Computed values

ilmenite-type MgMnO₃ / r²SCAN+U / V/N 10 A^3/atom